Computed values

We ran r2SCAN ΔSCF on r2SCAN+rVV10 geometries on a B atom (bonded to 4 H and B; 1.8 Å above the adsorbate-free surface's top heavy atom) of intact adsorbed B2H6 on bare (001) surface of monoclinic HfO₂ (adsorbed at a surface density of 0.95 × 10¹⁴ per cm²) (remark: its lab check passed, but had no case like this; the surface is metastable, as it has a lower form; at best metastable, as a reacted form is lower; a bond of the surface opens) and found that its E_B(B 1s) (adsorbate-free surface E_vac = 0, calibrated to one experimental line) is 196.35 eV.